a-Si₃N₄ surface bearing 4.3 NH₂ groups and 4.3 NH groups per nm², reaction C6H5S* + H2O → PhSH + OH* at a full inhibitor layer of benzenethiol (bound by PhSH + NH2* → C6H5S* + NH3; 3.4 per nm²), 1.16 nm² cell, gas at 10 Pa
functional: transition-state theory on r²SCAN+rVV10
remark: this method missed its lab check on layers' densities and losses; its edge-sharing tetrahedra may be unusually reactive; one patch of a glass that a learned potential made; the slab has a lower form
Arrhenius activation energy of the reaction from the adsorbed state (250 °C): 1.10 eV
log10 of the prefactor of the reaction from the adsorbed state in s⁻¹ (250 °C): 12.3
log10 of the rate constant of the reaction from the adsorbed state in s⁻¹ (250 °C): 1.7
log10 of the reverse rate constant in s⁻¹ (250 °C): -3.5
Arrhenius activation energy of desorption of the gaseous product (250 °C): 0.50 eV
log10 of the prefactor of desorption of the gaseous product in s⁻¹ (250 °C): 17.0